We ran optB86b-vdW on hexagonal MoSe₂ in #190 and found that its ΔHf is -0.67 eV/atom. In experiments on MoSe2 (P63/mmc), the formation enthalpy is -234.4 kJ/mol (298 K, fluorine combustion calorimetry).
We ran r²SCAN on Zr3Sn2C2 in P-3m1 and found that its ΔHf is -0.77 eV/atom.
We ran r²SCAN on orthorhombic YCoSn in #62 and found that its ΔHf is -0.50 eV/atom.
We ran r²SCAN on cubic MgCu₄In in #216 and found that its ΔHf is -0.13 eV/atom.
We ran r²SCAN on rhombohedral LiPbF₃ in #160 and found that its ΔHf is -2.79 eV/atom.
When beta-Zn₂P₂O₇ in #12 is calculated with r²SCAN, the ΔHf is -2.18 eV/atom. Experimentally, Zn2P2O7 (C2/c) has a formation enthalpy of -600 kcal/mol (single crystal, 298.15 K).
When monoclinic NaBH₃ in #15 is calculated with r²SCAN, the ΔHf is -0.35 eV/atom.
We ran r²SCAN on monoclinic NpAg₂Au₂ in #12 and found that its ΔHf is -0.30 eV/atom.